Calculated properties

Cd5OS4 (I-4m2) by r2SCAN+rVV10 -> total magnetic moment per atom 0.00 μ_B/atom